First-principles data

## V₂Co₃Ga₂ [R3̄m]
r2SCAN results
net moment: 0.24 μB/atom

## V₄Ru₅Ga [P4/mmm]
r2SCAN results
plasma frequency: 3.71 eV
rms Fermi velocity: 2.98 ×10⁵ m/s
resistivity times mean free path: 12.4 ×10⁻¹⁶ Ω m²
lowest plasma frequency: 1.58 eV
highest plasma frequency: 4.41 eV
resistivity times mean free path along best axis: 9.05 ×10⁻¹⁶ Ω m²

## CoGa(BO3)2 [R-3]
r²SCAN+U shifted to the HSE06 gap results
refractive index at 589 nm (across c): 2.09
refractive index at 589 nm (along c): 1.96

## Pd₂AgAu [P4/mmm]
r2SCAN results
reflectance (450 nm): 53 %
reflectance (550 nm): 56 %
reflectance (633 nm): 57 %
reflectance (650 nm): 58 %

## BaSc₂Pd₉ [R3̄m]
r2SCAN results
resistivity times mean free path along worst axis: 30.9 ×10⁻¹⁶ Ω m²

## YSc2Ga [Cmcm]
r2SCAN results
resistivity times mean free path along worst axis: 65.6 ×10⁻¹⁶ Ω m²
spin polarisation of current: 35 %

## NiCu₄Ga [C2/m]
r2SCAN results
remark: metallic, and in good metals electrons carry most of the heat
bulk over shear modulus: 3.13
longitudinal sound speed: 5.09 km/s
transverse sound speed: 2.41 km/s
mean sound speed: 2.71 km/s
Debye temperature: 356 K
minimum lattice thermal conductivity: 1.1 W/(m K)

## Sr(NO₂)₂·H₂O [P2₁]
r2SCAN results
elastic constant (C11): 67.3 GPa
elastic constant (C12): 31.3 GPa
elastic constant (C13): 19.9 GPa
elastic constant (C22): 49.6 GPa
elastic constant (C23): 25.3 GPa
elastic constant (C33): 57.0 GPa

## BaCu₅In [I4̄m2]
r2SCAN results
bulk modulus: 74 GPa

## Y₃Mn₂Co₇ [R3̄m]
r2SCAN results
energy of formation: -0.12 eV/atom

## CaMnGe₂ [P2₁/m]
r2SCAN results
plasma frequency: 2.24 eV
rms Fermi velocity: 3.17 ×10⁵ m/s
resistivity times mean free path: 33.2 ×10⁻¹⁶ Ω m²
lowest plasma frequency: 1.29 eV
highest plasma frequency: 3.15 eV
resistivity times mean free path along best axis: 17.1 ×10⁻¹⁶ Ω m²

## Fr₂K₄Zn₂O₅ [C2/m]
r2SCAN results
r2SCAN gap without the coupling: 1.96 eV

## PbAcPuO₆ [P3̄1c]
r²SCAN+U results
mean Bader charge (Pb): 1.48 e
mean Bader charge (Ac): 2.34 e
mean Bader charge (Pu): 2.72 e
mean Bader charge (O): -1.09 e

## La₃YPt₄ [P1̄]
r2SCAN results
states at the Fermi level per eV per atom of its element (La 5d): 0.85
states at the Fermi level per eV per atom of its element (La 4f): 0.085
states at the Fermi level per eV per atom of its element (Y 4d): 0.79
states at the Fermi level per eV per atom of its element (Pt 5d): 0.11

## HfTaCo4 [F-43m]
r2SCAN results
states at Fermi level with spin-orbit coupling: 0.84 per eV per atom
cohesive energy with spin-orbit coupling: 5.50 eV/atom

## Ni₂AlO₄ [Imma]
r²SCAN+U results
mean Bader charge (Ni): 1.37 e
mean Bader charge (Al): 2.59 e
mean Bader charge (O): -1.33 e